DFT results

compound & space group & theory & electronic DOS at the Fermi energy [per eV per atom] \\
\hline
Ba2Ag7Zn & P-4m2 & r²SCAN & 0.35 \\
CaY$_{3}$Zn$_{4}$ & P4/mmm & r²SCAN & 0.58 \\
La2RuPN & P4/nmm & r²SCAN & 0.60 \\
ZrTi$_{2}$Ni & Cmcm & r²SCAN & 0.65 \\
LaMo6S8 & R-3 & r²SCAN & 0.46 \\
SmPtGa & Pnma & r²SCAN & 0.53 \\
La5Cu5O13 & P4/m & r²SCAN & 0.11 \\
SrLa$_{2}$Ag$_{2}$Al$_{7}$ & R$\bar{3}$m & r²SCAN & 0.44 \\
Y$_{4}$Pd$_{3}$Ga & Pmm2 & r²SCAN & 0.64 \\
Ra$_{2}$HgF$_{8}$ & Immm & r²SCAN & 0.58 \\
Zr$_{2}$Cu$_{2}$P$_{3}$ & C2/m & r²SCAN & 0.34 \\
LaZrP$_{2}$ & R$\bar{3}$m & r²SCAN & 0.40 \\
Ca$_{3}$Ag$_{8}$In & R3m & r²SCAN & 0.40 \\
Heusler GdCu$_{2}$In & - & r²SCAN & 0.35 \\
KRh$_{2}$O$_{4}$ & Pm & r²SCAN & 0.45 \\
La$_{5}$NiZn$_{4}$ & P4/mmm & r²SCAN & 0.86 \\
Ti$_{6}$MnFe$_{5}$ & Cmmm & r²SCAN & 0.22 \\
Sc3HfNi8 & R3m & r²SCAN & 0.78 \\
Rb$_{2}$MnU$_{2}$Se$_{6}$ & C2/m & r²SCAN+rVV10 & 0.24 \\
Ba$_{3}$MgIr$_{2}$O$_{9}$ & P6$_{3}$/mmc & r²SCAN & 0.18 \\
In$_{4}$GaSn & P4/mmm & r²SCAN & 0.44 \\
Ba$_{3}$Fe$_{2}$PtO$_{9}$ & P$\bar{3}$m1 & r²SCAN+U & 0.27 \\
Sr$_{2}$Pt$_{5}$Si$_{3}$ & Ibam & r²SCAN & 0.36 \\
Hf2Ti4Ge3N3 & C2/c & r²SCAN & 0.48 \\
Zr$_{8}$CuAg$_{3}$ & P4/mmm & r²SCAN & 0.56 \\
Y$_{2}$TiPt$_{4}$Al$_{3}$ & P$\bar{4}$m2 & r²SCAN & 0.63 \\
W$_{3}$Te$_{4}$ & R$\bar{3}$ & r²SCAN+rVV10 & 0.33 \\
MgWPt$_{6}$ & Fm$\bar{3}$m & r²SCAN & 0.67 \\
CsPb2MnBr8 & P-1 & r²SCAN+U+rVV10 & 0.17 \\
SrScZn$_{2}$ & P4/mmm & r²SCAN & 0.73 \\
Au$_{13}$Al$_{2}$ & P$\bar{1}$ & r²SCAN & 0.29 \\
Cu$_{2}$Au$_{7}$ & P$\bar{6}$2m & r²SCAN & 0.26 \\